Calculated properties

tetragonal Li1 Mg2 Sc2 [I4/mmm], +2% biaxial strain in the (100) plane / r²SCAN / energy relative to the unstrained cell 3.340 meV/atom / mean in-plane stress, positive in tension 1.353 GPa
tetragonal Li2 Mg1 S4 Si1 [I-4] / HSE / lattice constant a 5.585 Å / lattice constant c 10.37 Å / density 1.998 g/cm³ / mean distance to the nearest neighbour 2.249 Å / shortest distance from Si to its first shell of neighbours 2.128 Å / longest distance from Si to its first shell of neighbours 2.128 Å